Within SG4, Pu1 Rh3 [Pm-3m, #221] is found to have a DOS near E_F (about ±0.2 eV) of 4.133 states/eV per atom and an average electron speed at the Fermi level of 1.058 10⁵ m/s.